Simulation summary

AsSb5 (space group Cm, #8) (-2.4% biaxial strain in the (001) plane, other dimensions held) was studied in MS-B86bl, where its computed band gap Eg equals 0.00 eV. Within HSE12+SOC, Sc5PdGa4 (space group P4/mmm, #123) is found to have a density of states N(E) averaged over approximately EF ± 0.2 eV of 0.270 states/eV per atom. Within HISS, Pd2BiTe (space group P-6m2, #187) (-1.2% uniaxial strain along [1-100]) is found to have a computed band gap Eg of 0.00 eV. CdInSbTe (space group R3m, #160) was studied in HSE06, where its computed band gap Eg equals 0.76 eV. Within MACE-MPA-0 (machine-learned potential), Mn3Ge (space group Pm-3n, #223) is found to have a formation energy per atom of -0.07 eV atom⁻¹. Within SG4, HgZn2Te3 (space group Imm2) is found to have a V/N of 29.9 Å³ per atom. TiHfTaSe6 (space group P3m1, #156) was studied in BEEF-vdW, where its V/N equals 25.1 Å³ per atom. ordered In0.8Al0.2P0.8Sb0.2 (space group Imm2, #44) was studied in LDA, where its computed direct gap Eg,dir equals 0.396 eV.